Crystal; Space group; Case; Method; Remark; Isotropic hyperfine interaction with the ²⁹Si nucleus [MHz]; b(²⁹Si) (A∥ = a + 2b) [MHz]
zinc-blende SiGe; -; platinum incorporated on the silicon sublattice (Pt(Si)), an ordered alloy, charge +1, spin 1/2, about C3v symmetry, nucleus: Si with 4 Ge at 2.39 to 2.41 Å, 4.02 Å from the atom with the most spin, mean of 3 alike; PBEsol on HSE06 geometries; "sensitive to the k-mesh; the isotropic part lacks core polarization"; -24.0; -4.47
α-aluminum oxide; No. 167; nitrogen–silicon complex (N(O)–Si(Al)), charge +1, spin 1/2, about C1 symmetry, nucleus: Si with 5 O at 1.77 to 1.91 Å and 1 N at 1.80 Å, part of the defect, 1.8 Å from the atom with the most spin; r2SCAN on HSE06 geometries; the isotropic part lacks core polarization; 34.9; -0.15